DFT results

r²SCAN gives UPb3 (No. 221) a states at Fermi level with spin-orbit coupling of 0.65 per eV per atom.

r2SCAN+rVV10 gives K2UZr2S6 (C2/m) a nearest neighbours (Zr–S) of 2.61 Å, a nearest neighbours (U–S) of 2.74 Å and a nearest neighbours (K–S) of 3.10 Å.

r²SCAN predicts that La2RuCu3Ge4 (P-4m2) has a plasma frequency of 2.97 eV, a rms Fermi velocity of 3.70 ×10⁵ m/s, a resistivity times mean free path of 23.1 ×10⁻¹⁶ Ω m², a lowest plasma frequency of 2.52 eV, a highest plasma frequency of 3.17 eV and a resistivity times mean free path along best axis of 21.0 ×10⁻¹⁶ Ω m².

r²SCAN predicts that BaRh2Ga9 (No. 191) has an interband ε2 (0.5 eV) of 13, an interband ε2 (0.75 eV) of 17, an interband ε2 (1 eV) of 22, an interband ε2 (1.25 eV) of 32, an interband ε2 (1.5 eV) of 42 and an interband ε2 (2 eV) of 37.

r²SCAN predicts that BaRhPdSb2 (No. 129) has a density of 8.24 g/cm³.

r2SCAN+rVV10 gives Rb2K3S3 (No. 87) an electron density of states mass of 5.1 m_e, an effective density of conduction states at 300 K of 2.9e+20 per cm³, a distance to the next conduction band of 2.57 eV, a hole mass of 7.4 m_e, a hole density of states mass of 6.6 m_e and an effective density of valence states at 300 K of 4.2e+20 per cm³.

r²SCAN gives NiPd2Pt2 (No. 139) an absorption of a small sphere in water (400 to 700 nm) of 14 μm²/μm³ and an absorption of a small sphere in water (700 to 1350 nm) of 2.5 μm²/μm³.

r²SCAN gives La3AuSiS7 (No. 173) an electrons per atom (filled shells, La 5d) of 1.7, an electrons per atom (filled shells, La 4f) of 0.2, a band centre from the valence band top (filled shells, La 4f) of -1.52 eV, an electrons per atom (filled shells, Au 5d) of 9.5, a band centre from the valence band top (filled shells, Au 5d) of -3.51 eV and an electrons per atom (filled shells, Si 3p) of 2.2.

HSE predicts that C20H20N4O18Tb2 (No. 2) (remark: 4f levels left out) has a calculated band gap of 4.1 eV.

r²SCAN gives BaLa3Mg4 (No. 47) a field gradient Vzz (Ba) of 5.51 ×10²¹ V/m², a field gradient's asymmetry (Ba) of 0.16, a quadrupole coupling size (Ba) of 31.4 MHz and a highest NQR line (Ba) of 15.8 MHz.

r²SCAN gives BaCaMgSn2 (No. 119) a permittivity at 633 nm (ε1) of 8.9 and a permittivity at 633 nm (ε2) of 16.

r²SCAN gives NbV5C3 (No. 12) a states at the Fermi level of 0.65 per eV per atom.

r2SCAN+U predicts that Rb2LiFeF6 (No. 225) has a mean Bader charge (Rb) of 0.90 e, a mean Bader charge (Li) of 0.93 e, a mean Bader charge (Fe) of 2.12 e and a mean Bader charge (F) of -0.81 e.

r2SCAN shifted to the HSE06 gap gives K2PtO3 (No. 193) a refractive index at 589 nm (across c) of 1.99 and a refractive index at 589 nm (along c) of 2.34.

r2SCAN+U predicts that double perovskite Dy2NiMnO6 has a site moments without 4f moments (Ni) of 1.65 μB and a site moments without 4f moments (Mn) of 2.70 μB.

r²SCAN gives PdAu14Ga (Amm2) a states at the Fermi level per eV per atom of its element (Pd 4d) of 0.34, a states at the Fermi level per eV per atom of its element (Au 5d) of 0.094, a states at the Fermi level per eV per atom of its element (Ga 4s) of 0.11 and a states at the Fermi level per eV per atom of its element (Ga 4p) of 0.56.